Simulation summary

formula; space group; case; method; remark; result
YRuAl₁₁; C2/m; Sc substitutional on Y, 1 in every 4 substituted; DFT (r2SCAN); -; density of states within about 0.4 eV of the Fermi energy 0.398 states/eV per atom
Nb2Sn3S10; C2/m; sheet, 1 layer; DFT (r2SCAN); doubtful: it includes the strain energy of another functional's geometry; formation energy per atom -0.73 eV per atom
MoNiB2; -; (001) film, about 13 Å thick (on the ordered crystal's own axes), with Co for the outermost Ni; DFT-PBEsol; -; "mean NN distance 1.973 Å; z_max − z_min of the atomic positions 12.33 Å; separation between a replacement atom and the closest atom in the rest of the thin film 1.988 Å"
Cd2BiSbO6; R3; -; hybrid DFT (HSE06); -; "Hill shear modulus 41.28 GPa; polycrystalline Young's modulus (Hill) 111.1 GPa; C11 222.5 GPa; C12 129.1 GPa; C13 72.08 GPa; C33 143.6 GPa"
BiSeI; P21/m; sheet, 3 layers; PET-OMat-S+D3(BJ) (machine-learned potential); -; cleavage energy 0.25 J/m^2
MgSc2Hf; P4/mmm; (110) surface, 4.5 Å film; DFT (r2SCAN); -; surface energy γ 1.22 J/m^2
Co₃ZnC; Pm-3m; Cd substitutional on Zn, 25% Cd doping; DFT-PBEsol; -; "density of states within about 0.4 eV of the Fermi energy 1.015 states/eV per atom; DOS spin polarization near EF -27.52 %; net magnetic moment of the simulation cell (spin only) 4.114 μB; highest spin magnetic moment among all atomic sites 0.372 μB"
MgCd3Te4; Pm; neutral Mg vacancy, 32-atom cell; WC; -; "theoretical widest gap in the density of states around EF 1.029 eV; theoretical HOMO-LUMO gap 0.000 eV"